First-principles data

| Crystal | Symmetry | Case | Functional | Remark | Result |
|---|---|---|---|---|---|
| orthorhombic AgTiSnS4 | Imma, no. 74 | - | LDA | - | density of states within about 0.4 eV of the Fermi energy 0.337 states/eV per atom |
| Mg2ScVO6 | R3 | - | WC | doubtful | harmonic average of the effective mass of holes over crystal directions 3.304 m_0 |
| tetragonal Ta4VMn5 | P4/mmm, no. 123 | - | HSE06 | - | min. optical phonon freq. at Γ (imag. as negative) 60.13 cm-1 |
| orthorhombic Ti2PtSiGe | Cmmm, no. 65 | - | HISS+SOC | doubtful: the average over energy may be far from the value at the Fermi level itself, and can even change the other way | density of states within about 0.4 eV of the Fermi energy 0.372 states/eV per atom |
| CsErO2 | R-3m | on the lattice of CsScO2 | GGA-PBEsol | - | maximum site-projected spin moment 2.861 μB |
| LiO2Br | P42/ncm | +1.2% biaxial strain in the (001) plane | rev-vdW-DF2 | - | V/N 14.2 Å³ per atom |
| cubic VCu3 | Pm-3m, no. 221 | - | r²SCAN | - | density of states within about 0.2 eV of the Fermi energy 0.471 states/eV per atom; mean Fermi velocity ⟨v_F⟩ 4.363 10⁵ m/s; spin polarization near the Fermi level -6.63 %; maximum site-projected spin moment 2.322 μB |
| tetragonal V2PdSi2 | P4/mbm, no. 127 | - | SevenNet-l3i5 (machine-learned potential) | - | G_H 70.74 GPa; E_Hill 188.2 GPa; C11 306.3 GPa; C12 162.0 GPa; C13 161.3 GPa; C33 177.6 GPa |